Calculated properties

According to PBEsol on HSE06 geometries, Mg on B's site next to interstitial H in BN in F-43m (charge +1, spin 1/2, about Cs symmetry, nucleus: B with 4 N at 1.52 to 1.57 Å, 1.52 Å from the atom with the most spin, mean of 2 alike) (remark: probably depends on the cell's size) has an a_iso(¹¹B) of -6.51 MHz, a ¹¹B anisotropic hyperfine constant b (A∥ = a + 2b) of 0.84 MHz, a ¹¹B quadrupolar coupling constant CQ of -0.34 MHz and a net spin within the atom's Voronoi cell of 0.003 electrons.